Simulation summary

SevenNet-l3i5 (machine-learned potential) gives OsK2Cl5Br (I4mm) (+3% (001) biaxial strain) an energy relative to the unstrained cell of 1.732 meV/atom and a mean in-plane stress, positive in tension of 0.324 GPa.